Relaxed structures from a DFT study of these cases:
- P on Si's site with added H near the interface of SiO2 on Si(001) (model 3)
- P on Si's site near the interface of SiO2 on Si(001) (model 3)

They can include metastable forms and reference structures, such as a clean host or a free molecule. Learned potentials proposed many of the starting structures, and made any amorphous part.

A periodic cell (H7O69PSi132), relaxed in r2SCAN:
209
Lattice="10.8886 0 0 0 10.8886 0 0.5359 0.1607 30.0152" pbc="T T T"
O 8.322 2.709 0.245
O 2.817 8.197 0.151
Si 4.395 4.1 0.626
Si 1.665 7.104 0.609
Si 3.938 9.318 0.626
Si 1.289 1.284 0.705
Si 9.147 9.096 0.743
Si 7.253 1.565 0.773
Si 9.436 3.775 0.841
Si 7.453 7.381 0.767
Si 2.82 5.409 1.846
Si 5.579 8.213 1.944
Si 2.834 0.041 1.965
Si 8.322 5.523 1.967
Si 0.094 8.208 1.971
Si 5.673 2.771 2.052
Si 8.304 10.846 2.092
Si 0.046 2.612 2.175
Si 4.225 1.392 3.329
Si 1.485 4.09 3.319
Si 4.219 6.767 3.26
Si 1.455 9.577 3.344
Si 6.977 4.171 3.395
Si 9.711 6.796 3.378
Si 6.84 9.573 3.408
Si 9.628 1.269 3.519
Si 2.849 8.161 4.633
Si 2.853 2.747 4.692
Si 0.159 5.438 4.736
Si 5.554 5.478 4.721
Si 8.276 8.175 4.691
Si 5.53 0.049 4.765
Si 8.288 2.745 4.756
Si 0.143 10.853 4.817
Si 1.497 1.387 6.091
Si 6.909 1.405 6.11
Si 4.204 4.108 6.075
Si 9.674 4.085 6.098
Si 1.514 6.826 6.064
Si 6.921 6.834 6.082
Si 4.168 9.528 6.062
Si 9.624 9.505 6.11
Si 2.856 5.471 7.446
Si 8.288 5.453 7.426
Si 5.55 8.198 7.437
Si 11.01 8.156 7.436
Si 2.831 10.897 7.44
Si 11.02 2.727 7.465
Si 5.555 2.764 7.454
Si 8.279 10.911 7.451
Si 4.189 1.392 8.781
Si 9.641 1.374 8.831
Si 1.495 4.098 8.804
Si 6.934 4.11 8.813
Si 4.207 6.836 8.824
Si 9.652 6.799 8.79
Si 1.458 9.541 8.798
Si 6.899 9.567 8.807
Si 11.008 5.439 10.15
Si 8.273 8.169 10.117
Si 5.535 0.066 10.152
Si 2.858 2.744 10.168
Si 8.278 2.747 10.194
Si 5.584 5.473 10.176
Si 2.822 8.203 10.172
Si 11.002 10.892 10.181
Si 1.501 1.375 11.519
Si 4.23 4.107 11.536
Si 9.666 4.103 11.546
Si 1.472 6.792 11.509
Si 6.947 6.837 11.536
Si 9.603 9.511 11.495
Si 4.169 9.618 11.51
Si 6.863 1.418 11.552
Si 10.934 8.103 12.834
Si 5.554 8.258 12.799
Si 8.2 10.861 12.817
Si 11.045 2.727 12.87
Si 2.878 5.47 12.874
Si 8.313 5.472 12.916
Si 2.835 10.95 12.948
Si 5.549 2.799 12.991
Si 9.581 1.333 14.082
Si 1.405 9.462 14.12
Si 1.549 4.083 14.233
Si 4.225 6.942 14.166
Si 6.962 4.189 14.345
Si 9.641 6.803 14.343
Si 6.839 9.565 14.257
Si 4.183 1.441 14.388
Si 10.854 10.755 15.393
Si 8.363 2.702 15.541
Si 2.78 8.203 15.508
Si 11.084 5.406 15.605
Si 5.747 5.842 15.579
Si 8.189 8.195 15.621
Si 5.558 10.942 15.692
Si 3.048 3.02 15.758
O 1.048 0.866 16.12
Si 10.093 3.663 16.795
H 8.051 5.821 16.802
Si 7.257 1.18 16.942
Si 4.24 4.694 16.85
Si 1.783 6.583 16.889
Si 4.031 9.594 16.881
Si 9.356 9.745 16.912
Si 0.817 2.017 17.238
O 2.331 2.627 17.236
P 7.095 6.924 17.233
O 3.021 5.647 17.428
O 8.334 10.926 17.444
H 3.163 10.47 17.722
O 5.072 4.082 18.107
O 6.76 2.031 18.248
H 9.688 4.028 18.166
O 1.071 7.24 18.198
O 9.948 8.983 18.244
Si 5.493 8.448 18.289
O 11.208 1.222 18.559
Si 6.316 3.443 18.907
O 7.572 4.473 19.015
O 9.582 6.427 18.995
Si 10.616 7.684 18.966
O 6.058 9.752 19.16
Si 8.012 6.033 19.269
O 4.943 7.408 19.455
Si 10.909 1.222 20.14
O 5.778 3.151 20.385
O 9.316 1.136 20.48
O 11.065 8.131 20.455
Si 5.684 10.346 20.634
O 4.713 0.748 20.666
O 0.628 2.59 20.71
O 0.705 10.771 20.761
O 7.852 6.291 20.875
Si 4.627 7.594 21.046
O 3.224 2.841 21.066
Si 4.716 2.275 21.22
O 7.048 10.821 21.334
O 1.623 4.922 21.373
O 3.093 7.184 21.357
O 4.927 9.144 21.427
Si 10.95 9.431 21.41
Si 8.593 0.218 21.615
Si 1.765 3.306 21.593
O 9.369 9.688 21.669
O 5.55 6.637 21.952
Si 2.378 6.045 22.258
Si 7.026 6.067 22.252
O 5.249 2.416 22.749
O 6.974 4.504 22.69
O 0.799 9.164 22.814
O 8.724 0.961 23.036
O 1.472 2.841 23.109
O 3.508 5.227 23.084
O 1.407 6.697 23.365
O 7.645 6.932 23.471
Si 6.189 3.419 23.616
H 1.912 3.274 23.848
Si 0.68 8.015 23.943
O 10.036 7.645 24.208
Si 8.11 1.175 24.506
O 7.197 2.51 24.489
Si 3.917 5.092 24.632
O 5.285 4.25 24.671
Si 8.606 7.175 24.746
O 7.24 10.749 24.927
O 2.699 4.245 25.3
O 4.101 6.544 25.303
O 1.337 8.527 25.312
O 9.353 1.416 25.512
O 8.745 5.767 25.547
O 8.038 8.342 25.729
O 5.501 8.785 25.719
H 2.804 10.536 25.795
Si 6.939 9.518 25.944
O 0.77 2.683 26.171
Si 4.583 7.629 26.407
Si 2.149 9.382 26.42
Si 10.174 2.207 26.649
Si 2.047 3.565 26.613
O 9.364 3.569 27.018
Si 8.992 5.151 27.022
O 3.283 8.371 27.03
O 3.158 2.611 27.289
O 5.337 4.131 27.42
O 6.955 10.16 27.438
O 5.428 6.807 27.53
O 1.667 4.755 27.628
O 1.127 9.923 27.558
O 5.393 1.425 27.732
O 10.213 5.999 27.698
O 10.375 1.152 27.868
O 7.635 5.344 27.872
Si 4.595 2.804 27.999
Si 6.047 5.426 28.112
Si 6.167 0.214 28.493
Si 0.602 5.513 28.574
Si 11.048 10.734 28.57
O 9.934 9.717 29.178
O 1.387 6.728 29.293
H 7.697 7.311 29.349
O 5.104 10.18 29.298
O 7.221 0.918 29.488
O 4.415 3.1 29.585
O 10.926 4.444 29.635
H 2.335 2.387 29.72
O 5.764 5.347 29.713
O 0.974 0.317 29.882

A periodic cell (H7O69PSi132, charge +2), relaxed in r2SCAN:
209
Lattice="10.8886 0 0 0 10.8886 0 0.5359 0.1607 30.0152" pbc="T T T"
O 8.329 2.694 0.241
O 2.811 8.182 0.154
Si 4.382 4.099 0.628
Si 1.655 7.093 0.592
Si 3.929 9.308 0.614
Si 1.278 1.264 0.704
Si 7.441 7.359 0.736
Si 9.124 9.082 0.711
Si 7.247 1.561 0.756
Si 9.448 3.762 0.814
Si 2.806 5.4 1.846
Si 8.318 5.505 1.941
Si 5.574 8.191 1.925
Si 2.826 0.022 1.963
Si 5.665 2.758 2.045
Si 0.075 8.196 1.95
Si 8.291 10.825 2.076
Si 0.052 2.607 2.168
Si 4.213 6.749 3.24
Si 4.224 1.368 3.314
Si 1.484 4.075 3.314
Si 1.445 9.55 3.321
Si 6.979 4.15 3.37
Si 9.705 6.773 3.354
Si 6.835 9.545 3.389
Si 9.625 1.248 3.488
Si 2.839 8.133 4.615
Si 2.848 2.717 4.678
Si 8.282 2.717 4.732
Si 0.148 5.415 4.721
Si 5.545 5.449 4.695
Si 8.268 8.143 4.674
Si 5.524 10.906 4.748
Si 0.131 10.824 4.795
Si 4.205 4.073 6.05
Si 1.509 6.794 6.042
Si 4.162 9.491 6.037
Si 1.491 1.35 6.064
Si 6.91 1.368 6.083
Si 9.668 4.049 6.072
Si 6.913 6.793 6.055
Si 9.622 9.469 6.086
Si 5.553 2.721 7.427
Si 11.01 2.684 7.438
Si 2.85 5.431 7.418
Si 8.272 5.405 7.396
Si 11.007 8.119 7.414
Si 5.537 8.151 7.411
Si 2.819 10.852 7.412
Si 8.275 10.871 7.425
Si 4.188 1.337 8.739
Si 9.641 6.75 8.747
Si 9.643 1.322 8.807
Si 1.494 4.049 8.764
Si 6.932 4.054 8.79
Si 4.198 6.789 8.801
Si 1.456 9.497 8.779
Si 6.903 9.507 8.765
Si 2.849 2.68 10.117
Si 5.58 5.421 10.142
Si 10.988 5.381 10.091
Si 8.278 8.119 10.083
Si 5.524 10.878 10.1
Si 8.273 2.681 10.171
Si 2.809 8.151 10.154
Si 10.999 10.84 10.166
Si 1.51 1.322 11.492
Si 6.871 1.301 11.496
Si 4.221 4.037 11.474
Si 9.676 4.044 11.502
Si 1.419 6.742 11.462
Si 6.953 6.782 11.491
Si 9.605 9.448 11.478
Si 4.172 9.559 11.485
Si 11.046 2.669 12.835
Si 2.809 5.375 12.769
Si 10.918 8.052 12.845
Si 5.572 8.197 12.764
Si 8.2 10.771 12.814
Si 5.521 2.672 12.889
Si 8.327 5.421 12.859
Si 2.837 10.887 12.923
Si 9.603 1.256 14.042
Si 4.166 6.851 14.018
Si 1.429 9.398 14.119
Si 1.535 4.032 14.21
Si 7.01 4.001 14.173
Si 6.831 9.475 14.28
Si 4.197 1.368 14.361
Si 9.625 6.717 14.356
Si 5.556 5.468 15.2
Si 10.894 10.722 15.379
Si 8.401 2.627 15.498
Si 2.832 8.118 15.481
Si 11.102 5.361 15.614
Si 3.031 2.94 15.72
Si 8.227 8.153 15.684
Si 5.591 10.914 15.696
O 1.066 0.85 16.111
Si 10.105 3.61 16.782
Si 4.232 4.624 16.845
Si 4.059 9.553 16.847
Si 7.291 1.168 16.946
Si 1.807 6.553 16.886
Si 9.409 9.75 16.922
H 6.199 6.383 17.118
O 2.346 2.601 17.224
Si 0.83 1.983 17.251
O 3.059 5.614 17.404
O 8.346 10.894 17.455
P 7.107 7.373 17.638
H 3.129 10.404 17.645
H 9.649 3.98 18.135
O 5.106 4.079 18.086
O 6.85 2.088 18.226
O 1.14 7.24 18.202
O 10 8.974 18.238
Si 5.398 8.652 18.504
O 11.215 1.198 18.567
Si 6.37 3.482 18.891
O 7.569 4.606 18.911
O 9.671 6.444 19.026
Si 10.709 7.716 18.992
Si 8.127 6.072 19.315
O 5.938 9.975 19.276
O 4.851 7.581 19.599
Si 10.958 1.29 20.166
O 5.883 3.204 20.381
O 9.37 1.246 20.537
O 11.133 8.202 20.462
O 0.721 2.684 20.618
O 4.672 0.885 20.818
Si 5.661 10.509 20.801
O 0.745 10.845 20.805
O 7.83 6.375 20.858
O 3.299 3.083 20.979
Si 4.614 7.732 21.22
Si 4.742 2.447 21.252
O 1.613 5.047 21.405
Si 10.976 9.498 21.433
O 7.074 10.973 21.384
Si 1.815 3.427 21.546
O 3.088 7.324 21.523
O 4.967 9.273 21.593
O 9.382 9.752 21.618
Si 8.638 0.305 21.654
O 5.58 6.736 22.026
Si 7.06 6.159 22.293
Si 2.366 6.127 22.35
O 7.037 4.595 22.705
O 5.232 2.61 22.779
O 0.793 9.212 22.839
O 1.553 2.86 23.027
O 8.791 0.984 23.098
O 3.51 5.285 23.125
O 1.381 6.745 23.457
O 7.741 7.032 23.454
Si 6.234 3.537 23.656
H 1.985 3.249 23.796
Si 0.702 8.101 24.011
O 10.067 7.758 24.334
Si 8.099 1.203 24.539
O 7.216 2.561 24.478
O 5.361 4.403 24.704
Si 3.924 5.133 24.676
Si 8.63 7.245 24.794
O 7.191 10.788 24.911
O 2.749 4.19 25.288
O 1.42 8.657 25.322
O 4.016 6.58 25.37
O 9.304 1.411 25.587
O 8.736 5.815 25.558
O 5.471 8.799 25.707
O 8.007 8.389 25.757
Si 6.896 9.555 25.937
H 2.873 10.646 25.911
O 0.748 2.681 26.137
Si 4.559 7.666 26.445
Si 2.195 9.477 26.48
Si 2.022 3.563 26.592
Si 10.164 2.23 26.674
O 9.37 3.606 27.021
Si 8.966 5.178 27.03
O 3.296 8.439 27.101
O 3.095 2.615 27.333
O 5.261 4.156 27.431
O 6.913 10.195 27.427
O 1.61 4.792 27.547
O 5.417 6.835 27.549
O 1.133 9.978 27.597
O 5.352 1.449 27.737
O 10.161 6.034 27.743
O 10.386 1.206 27.918
O 7.592 5.327 27.857
Si 4.542 2.817 28.014
Si 6.01 5.435 28.113
Si 6.132 0.238 28.487
Si 0.581 5.519 28.552
Si 11.025 10.761 28.595
O 9.901 9.724 29.155
O 1.39 6.715 29.278
H 7.679 7.287 29.321
O 5.083 10.194 29.3
O 7.199 0.931 29.476
O 4.381 3.101 29.605
O 10.946 4.425 29.616
H 2.316 2.328 29.683
O 5.747 5.347 29.72
O 0.909 0.293 29.953

A periodic cell (H7O69PSi132, charge +1, net moment 1 μB), relaxed in r2SCAN:
209
Lattice="10.8886 0 0 0 10.8886 0 0.5359 0.1607 30.0152" pbc="T T T"
O 2.813 8.213 0.148
O 8.308 2.727 0.242
Si 4.382 4.087 0.619
Si 1.667 7.117 0.605
Si 3.936 9.331 0.617
Si 1.28 1.277 0.68
Si 9.141 9.089 0.737
Si 7.25 1.573 0.766
Si 9.42 3.788 0.849
Si 7.439 7.39 0.761
Si 2.814 5.416 1.831
Si 5.569 8.226 1.935
Si 2.83 0.056 1.952
Si 5.658 2.765 2.045
Si 8.301 5.535 1.964
Si 0.087 8.213 1.965
Si 8.303 10.853 2.075
Si 0.041 2.614 2.155
Si 4.203 6.782 3.243
Si 4.21 1.403 3.323
Si 1.47 4.103 3.297
Si 1.441 9.596 3.325
Si 6.951 4.184 3.379
Si 9.695 6.809 3.367
Si 6.829 9.592 3.389
Si 9.616 1.282 3.502
Si 2.833 8.179 4.61
Si 5.517 0.064 4.748
Si 2.836 2.767 4.673
Si 8.271 2.763 4.73
Si 0.144 5.452 4.715
Si 5.534 5.496 4.703
Si 8.261 8.197 4.67
Si 0.129 10.871 4.8
Si 1.492 6.849 6.038
Si 4.149 9.547 6.036
Si 1.476 1.412 6.068
Si 6.891 1.429 6.086
Si 4.18 4.132 6.054
Si 9.651 4.107 6.071
Si 6.901 6.86 6.053
Si 9.604 9.53 6.089
Si 8.259 0.051 7.425
Si 5.535 2.789 7.426
Si 10.997 2.755 7.437
Si 2.832 5.498 7.421
Si 8.266 5.483 7.391
Si 5.53 8.222 7.408
Si 10.991 8.181 7.408
Si 2.812 10.922 7.407
Si 4.162 1.42 8.747
Si 9.617 1.408 8.801
Si 1.467 4.13 8.775
Si 6.908 4.148 8.776
Si 9.625 6.829 8.756
Si 4.182 6.869 8.793
Si 1.436 9.573 8.765
Si 6.872 9.598 8.773
Si 5.504 0.095 10.114
Si 2.829 2.772 10.13
Si 5.554 5.505 10.14
Si 10.978 5.474 10.116
Si 2.8 8.241 10.138
Si 8.249 8.205 10.077
Si 10.985 10.93 10.144
Si 8.253 2.792 10.152
Si 9.581 9.555 11.446
Si 1.473 1.414 11.492
Si 6.825 1.47 11.49
Si 4.19 4.141 11.494
Si 9.642 4.139 11.514
Si 1.44 6.836 11.465
Si 6.915 6.878 11.486
Si 4.135 9.659 11.483
Si 8.18 10.935 12.735
Si 11.021 2.768 12.846
Si 2.822 5.497 12.825
Si 10.923 8.166 12.791
Si 5.525 8.292 12.758
Si 2.805 0.107 12.93
Si 5.499 2.824 12.942
Si 8.279 5.519 12.862
Si 9.552 1.375 14.041
Si 4.16 6.971 14.097
Si 1.375 9.517 14.113
Si 1.514 4.117 14.226
Si 6.821 9.655 14.155
Si 6.931 4.206 14.261
Si 9.631 6.845 14.268
Si 4.141 1.492 14.377
Si 10.827 10.825 15.383
Si 8.327 2.754 15.495
Si 5.609 5.774 15.474
Si 2.742 8.226 15.492
Si 8.245 8.347 15.476
Si 5.553 0.109 15.649
Si 11.045 5.463 15.583
Si 3 3.062 15.784
O 0.981 0.983 16.098
Si 10.025 3.734 16.749
P 6.774 7.251 16.805
Si 3.997 9.661 16.82
Si 7.228 1.255 16.915
Si 4.186 4.719 16.922
Si 1.729 6.628 16.893
Si 9.339 9.83 16.919
Si 0.741 2.09 17.264
O 2.251 2.709 17.259
O 8.298 0.11 17.429
O 2.973 5.703 17.448
H 7.531 6.407 17.637
H 3.144 10.531 17.678
O 6.739 2.139 18.196
O 5.058 4.191 18.189
O 0.971 7.265 18.183
O 9.871 9.02 18.238
Si 5.393 8.537 18.265
O 11.165 1.228 18.549
Si 6.321 3.518 18.944
O 7.545 4.595 19.039
O 9.434 6.521 19.016
Si 10.531 7.725 18.976
O 6.087 9.765 19.1
O 4.948 7.416 19.355
Si 8.806 5.261 19.865
H 9.835 4.249 20.076
Si 10.961 1.228 20.152
O 5.856 3.12 20.423
O 9.38 1.201 20.537
O 11.016 8.154 20.454
Si 5.758 10.327 20.613
O 4.752 0.701 20.651
O 0.756 2.577 20.668
O 0.74 10.759 20.748
Si 4.778 7.524 20.989
O 3.319 2.826 21.085
Si 4.79 2.22 21.245
O 8.3 5.872 21.27
O 7.117 10.851 21.258
O 1.732 4.912 21.375
O 3.255 7.139 21.36
O 5.097 9.066 21.393
Si 10.965 9.444 21.435
Si 8.631 0.277 21.65
Si 1.858 3.295 21.597
O 5.805 6.52 21.701
O 9.404 9.751 21.734
Si 2.488 6.034 22.264
Si 7.139 5.921 22.392
O 5.308 2.275 22.777
O 0.823 9.139 22.822
O 6.902 4.416 22.919
O 8.675 1.038 23.06
O 1.527 2.82 23.096
O 3.62 5.236 23.105
O 1.486 6.698 23.332
O 7.569 6.904 23.599
Si 6.124 3.277 23.763
H 1.844 3.307 23.866
Si 0.695 7.971 23.937
O 10.046 7.561 24.156
Si 8.116 1.125 24.57
O 7.129 2.399 24.663
Si 3.892 5.042 24.68
O 5.123 4.018 24.785
Si 8.638 7.129 24.797
O 7.322 10.641 24.922
O 2.566 4.323 25.283
O 4.186 6.473 25.346
O 1.316 8.467 25.327
O 9.381 1.379 25.538
O 8.788 5.704 25.561
O 5.565 8.724 25.738
O 8.123 8.29 25.814
H 2.794 10.482 25.757
Si 6.998 9.455 25.983
O 0.773 2.666 26.2
Si 4.627 7.591 26.436
Si 2.155 9.336 26.412
Si 2.039 3.57 26.62
Si 10.185 2.178 26.685
Si 9.024 5.119 27.049
O 3.306 8.335 27.007
O 9.368 3.531 27.065
O 3.218 2.641 27.202
O 5.412 4.131 27.443
O 6.978 10.152 27.449
O 5.457 6.805 27.59
O 1.152 9.889 27.562
O 5.407 1.423 27.724
O 1.701 4.716 27.695
O 10.258 5.98 27.679
O 10.397 1.12 27.895
O 7.684 5.36 27.909
Si 4.624 2.813 27.976
Si 6.096 5.424 28.153
Si 6.176 0.213 28.488
Si 0.624 5.512 28.591
Si 11.067 10.692 28.577
O 9.942 9.68 29.168
O 1.398 6.746 29.285
H 7.682 7.334 29.342
O 5.106 10.184 29.288
O 7.225 0.92 29.484
O 4.388 3.113 29.557
H 2.302 2.358 29.66
O 10.919 4.475 29.664
O 5.8 5.329 29.75
O 0.984 0.266 29.899

A periodic cell (H7O69PSi132, charge -1, net moment 1 μB), relaxed in r2SCAN:
209
Lattice="10.8886 0 0 0 10.8886 0 0.5359 0.1607 30.0152" pbc="T T T"
O 2.82 8.189 0.142
O 8.324 2.705 0.236
Si 4.383 4.085 0.631
Si 1.671 7.098 0.609
Si 3.941 9.309 0.62
Si 1.286 1.259 0.696
Si 9.143 9.076 0.729
Si 7.253 1.562 0.765
Si 9.441 3.762 0.843
Si 7.45 7.366 0.754
Si 2.815 5.399 1.841
Si 5.579 8.199 1.93
Si 2.837 0.028 1.958
Si 5.666 2.752 2.043
Si 8.319 5.51 1.955
Si 0.09 8.196 1.961
Si 8.301 10.831 2.071
Si 0.05 2.594 2.165
Si 4.215 6.755 3.244
Si 4.224 1.376 3.322
Si 1.482 4.077 3.308
Si 1.452 9.564 3.329
Si 6.973 4.155 3.376
Si 9.708 6.782 3.365
Si 6.839 9.561 3.39
Si 9.625 1.249 3.5
Si 2.844 8.145 4.614
Si 2.849 2.733 4.678
Si 8.284 2.727 4.732
Si 0.154 5.422 4.721
Si 5.547 5.459 4.695
Si 8.27 8.161 4.673
Si 5.528 0.03 4.75
Si 0.137 10.837 4.798
Si 1.509 6.811 6.045
Si 6.909 6.814 6.05
Si 4.163 9.508 6.04
Si 1.488 1.372 6.068
Si 6.908 1.389 6.09
Si 4.199 4.094 6.055
Si 9.667 4.065 6.075
Si 9.619 9.49 6.09
Si 5.551 2.747 7.428
Si 11.011 2.709 7.444
Si 8.274 5.434 7.387
Si 2.85 5.455 7.425
Si 11.004 8.141 7.412
Si 5.541 8.169 7.409
Si 2.82 10.877 7.408
Si 8.276 10.895 7.431
Si 4.179 1.369 8.739
Si 9.635 6.778 8.745
Si 9.636 1.358 8.814
Si 1.488 4.081 8.776
Si 6.928 4.097 8.782
Si 4.195 6.821 8.807
Si 1.449 9.528 8.774
Si 6.896 9.531 8.766
Si 2.853 2.72 10.128
Si 10.982 5.422 10.101
Si 5.581 5.457 10.146
Si 8.275 8.147 10.086
Si 5.519 10.909 10.087
Si 8.267 2.734 10.165
Si 2.8 8.187 10.153
Si 11 10.876 10.166
Si 1.499 1.367 11.499
Si 6.842 1.364 11.468
Si 4.222 4.083 11.486
Si 9.665 4.091 11.515
Si 1.416 6.783 11.468
Si 6.949 6.821 11.505
Si 9.604 9.485 11.472
Si 4.158 9.602 11.481
Si 11.042 2.718 12.849
Si 2.815 5.431 12.78
Si 5.552 8.244 12.761
Si 8.188 10.847 12.751
Si 5.531 2.722 12.902
Si 8.319 5.463 12.889
Si 10.913 8.091 12.854
Si 2.836 10.941 12.931
Si 9.56 1.315 14.023
Si 4.174 6.878 14.028
Si 1.42 9.457 14.125
Si 6.994 4.041 14.201
Si 1.52 4.099 14.22
Si 6.837 9.573 14.204
Si 4.166 1.448 14.379
Si 9.619 6.783 14.376
Si 5.616 5.575 15.253
Si 10.866 10.794 15.367
Si 8.471 2.738 15.521
Si 2.826 8.161 15.467
Si 11.046 5.348 15.638
Si 8.169 8.253 15.615
Si 5.599 0.094 15.655
Si 2.992 3.019 15.777
O 0.967 1.009 16.058
Si 4.25 4.667 16.839
Si 4.075 9.604 16.807
Si 7.315 1.251 16.907
Si 1.786 6.574 16.854
Si 9.389 9.79 16.891
Si 9.927 3.821 17.028
H 6.326 6.453 16.951
Si 0.667 2.143 17.208
O 2.214 2.71 17.234
O 3.066 5.675 17.384
O 8.357 10.964 17.435
P 7.245 7.431 17.515
H 3.14 10.476 17.58
O 5.128 4.166 18.117
O 6.832 2.141 18.201
O 1.117 7.266 18.175
O 9.988 8.988 18.202
Si 5.527 8.633 18.316
O 11.175 1.217 18.512
Si 6.372 3.523 18.922
Si 10.671 7.717 18.962
O 7.531 4.635 19.136
O 9.672 6.46 19.115
O 6.015 9.946 19.191
O 4.91 7.57 19.417
Si 8.838 5.289 19.886
Si 10.943 1.294 20.095
H 9.735 4.233 20.329
O 5.83 3.11 20.384
O 11.149 8.232 20.43
O 9.364 1.263 20.521
O 0.725 2.661 20.604
Si 5.712 10.422 20.707
O 4.655 0.75 20.797
O 0.732 10.865 20.78
Si 4.766 7.623 21.029
O 3.285 2.946 21.068
Si 4.74 2.306 21.245
O 8.277 6.062 21.222
O 7.075 10.979 21.349
O 1.691 5.011 21.354
O 3.24 7.24 21.419
Si 10.971 9.513 21.391
Si 1.805 3.386 21.539
O 5.12 9.138 21.512
Si 8.632 0.317 21.619
O 9.382 9.771 21.622
O 5.751 6.575 21.755
Si 7.14 6.007 22.346
Si 2.459 6.108 22.258
O 5.243 2.423 22.786
O 6.973 4.473 22.849
O 0.766 9.222 22.826
O 1.451 2.911 23.043
O 8.765 1.004 23.075
O 3.568 5.269 23.101
O 1.459 6.76 23.343
O 7.549 6.942 23.613
Si 6.161 3.378 23.711
H 1.856 3.347 23.799
Si 0.67 8.042 23.92
O 10.029 7.621 24.175
Si 8.117 1.149 24.537
O 7.15 2.443 24.582
Si 3.904 5.085 24.658
O 5.224 4.178 24.762
Si 8.622 7.17 24.793
O 7.285 10.687 24.915
O 2.633 4.277 25.277
O 4.112 6.524 25.346
O 1.302 8.537 25.314
O 9.34 1.394 25.567
O 8.798 5.751 25.571
O 5.542 8.75 25.737
O 8.101 8.328 25.817
H 2.791 10.539 25.768
Si 6.975 9.49 25.965
O 0.756 2.673 26.177
Si 4.594 7.624 26.429
Si 2.143 9.387 26.404
Si 2.029 3.569 26.598
Si 10.17 2.198 26.684
O 3.288 8.388 27.013
O 9.368 3.561 27.063
Si 9.001 5.145 27.052
O 3.165 2.629 27.249
O 5.346 4.135 27.441
O 6.96 10.174 27.44
O 1.658 4.749 27.627
O 5.416 6.813 27.577
O 1.14 9.932 27.558
O 5.375 1.425 27.733
O 10.208 5.999 27.742
O 10.392 1.154 27.908
O 7.633 5.351 27.877
Si 4.585 2.81 27.994
Si 6.049 5.428 28.137
Si 6.16 0.219 28.489
Si 0.61 5.505 28.59
Si 11.052 10.715 28.582
O 9.932 9.689 29.159
O 1.403 6.723 29.288
H 7.693 7.305 29.335
O 5.104 10.176 29.291
O 7.217 0.928 29.473
O 4.38 3.105 29.577
H 2.311 2.331 29.671
O 10.951 4.43 29.651
O 5.775 5.331 29.736
O 0.965 0.266 29.912
